InMe3 adsorbed on Si(100)-(2×1), with one F on each dimer atom, coverage 0.85 per nm², reacted: split into InC2H6F (with F from the surface, unbound) and CH3 (on Si), 1 In-C bond opened / ωB97M-V//r2SCAN+rVV10 (remark: not checked against measurements; other products may be lower) / reactive chemisorption energy, gas-phase reference (negative = exothermic): -1.77 eV
trimethyl(pyrrolidino)silane adsorbed on TiN(111), with a full layer of O in the places of the next N, and H on one O in three, coverage 1.08 per nm², reacted: SiC7H18N (with H from the surface, unbound) / r2SCAN+rVV10 (remark: not checked against measurements; an idealized termination; other products may be lower) / reactive chemisorption energy, gas-phase reference (negative = exothermic): -1.43 eV
HF on clean α-Al2O3(1-102), coverage 0.82 per nm², reacted: split into F (on Al) and H (on O), 1 F-H bond opened / HSE06-D3//r2SCAN+rVV10 (remark: not checked against measurements) / reactive chemisorption energy, gas-phase reference (negative = exothermic): -2.10 eV
trisilylamine adsorbed on bare monoclinic HfO2(-111), coverage 0.76 per nm², reacted: split into SiH3 (on O) and Si2NH6 (on Hf), 1 Si-N bond opened / ωB97M-V//r2SCAN+rVV10 (remark: not checked against measurements; other products may be lower) / reactive chemisorption energy, gas-phase reference (negative = exothermic): -2.78 eV
AlEt3 adsorbed on bare amorphous InGaZnO4, coverage 0.86 per nm², reacted: split into AlC4H10 (on O) and C2H5 (on Ga), 1 Al-C bond opened / rev-vdW-DF2//r2SCAN+rVV10 (remark: not checked against measurements; one small patch, and a learned potential made the glass; counts from the monomer, though the vapour can be largely dimers; other products may be lower) / reactive chemisorption energy, gas-phase reference (negative = exothermic): -3.75 eV
SiMeCl3 adsorbed on bare Rh(111), coverage 1.01 per nm², reacted: split into SiCH3Cl2 (on Rh) and Cl (on Rh), 1 Si-Cl bond opened / vdW-DF2 (remark: the same calculation in r2SCAN+rVV10 missed its lab check; other products may be lower) / reactive chemisorption energy, gas-phase reference (negative = exothermic): -1.40 eV
AlMe2Cl adsorbed on fluorinated β-Ga2O3(010), with 2.9 terminal F and 8.7 bridging F per nm², coverage 0.73 per nm², reacted: split into AlCH3 (on F and O), CH3 (on Ga) and Cl (on Ga), 1 Al-C and 1 Al-Cl bonds opened / ωB97M-V//r2SCAN+rVV10 (remark: not checked against measurements; counts from the monomer, though the vapour can be largely dimers; the surface is metastable, as it has a lower form; other products may be lower) / reactive chemisorption energy, gas-phase reference (negative = exothermic): -3.51 eV
HCl on an initially clean (10-10) surface of GaN, coverage 1.01 per nm², reacted: split into Cl (on Ga) and H (on N), 1 Cl-H bond opened / RPBE-D3//r2SCAN+rVV10 (remark: not checked against measurements) / reactive chemisorption energy, gas-phase reference (negative = exothermic): -2.88 eV
SiH3(NMe2) adsorbed on fluorinated bixbyite In2O3(111), with 3.4 bridging F per nm², coverage 0.56 per nm², reacted: split into SiC2H8N (on In and O) and H (on O), 1 Si-H bond opened / r2SCAN+rVV10 (remark: not checked against measurements; electrons probably enter the slab's conduction band, so it's sensitive to the cell and method; other products may be lower) / reactive chemisorption energy, gas-phase reference (negative = exothermic): -1.71 eV
acetic acid adsorbed on α-cristobalite SiO2(101) with 2.4 OSiMe3 and 2.4 OH per nm², coverage 0.61 per nm², reacted: C3H7O2 (with CH3 from the surface, on Si) / ωB97M-V//r2SCAN+rVV10 (remark: not checked against measurements; one of several forms of this termination; other products may be lower) / reactive chemisorption energy, gas-phase reference (negative = exothermic): -1.28 eV
AlMe2(OiPr) adsorbed on bare rutile TiO2(110), coverage 0.87 per nm², reacted: split into AlC4H10O (on O and Ti) and CH3 (on Ti), 1 Al-C bond opened / rev-vdW-DF2//r2SCAN+rVV10 (remark: not checked against measurements; depends on the slab's thickness; counts from the monomer, though the vapour can be largely dimers; other products may be lower) / reactive chemisorption energy, gas-phase reference (negative = exothermic): -2.63 eV
hexafluorobutadiene adsorbed on bare CoSi2(111), ending in a Si-Co-Si trilayer, coverage 0.91 per nm², reacted: split into C4F5 (on Co and Si) and F (on Si), 1 C-F bond opened / r2SCAN+rVV10 (remark: not checked against measurements; other products may be lower) / reactive chemisorption energy, gas-phase reference (negative = exothermic): -3.55 eV